Calculated properties

At the DFT-PBEsol level, Nb$_{2}$V in I4/mmm, tetragonal (remark: without LO-TO splitting) shows a top zone-centre optical mode of 205 cm^-1.
According to hybrid DFT (HSE06), Ni$_{2}$ZrMg in Fm-3m, cubic (under +0.75% shear between [001] and [110]) (remark: without LO-TO splitting) has a top zone-centre optical mode of 298 cm^-1.
At the r2SCAN+D4 level, AlAgSiS$_{4}$ in I-4, tetragonal (biaxial ε$_{∥}$ = +1%, (001) plane) (remark: without LO-TO splitting) shows a top zone-centre optical mode of 529 cm^-1.
At the Stillinger-Weber (force field) level, Zn$_{3}$Hg$_{3}$Se$_{4}$Te$_{2}$ in Cm, monoclinic (at a pressure of 0.5 GPa) (remark: without LO-TO splitting) shows a top zone-centre optical mode of 303 cm^-1.
According to hybrid DFT (HSE06), Lu2RuNi3 in R-3m (-3.6% biaxial strain in the (10-10) plane) (remark: without LO-TO splitting) has a top zone-centre optical mode of 308 cm^-1.
According to DFT (r2SCAN), HfZr$_{3}$O$_{8}$ in I-42m, tetragonal (remark: without LO-TO splitting) has a top zone-centre optical mode of 709 cm^-1.
According to HSEsol, BaCdPt2In in F222 (remark: without LO-TO splitting) has a top zone-centre optical mode of 148 cm^-1.
At the DFT-PBEsol level, BSi$_{2}$As in I-42d, tetragonal (biaxial ε$_{∥}$ = -0.75%, (001) plane) (remark: without LO-TO splitting) shows a top zone-centre optical mode of 753 cm^-1.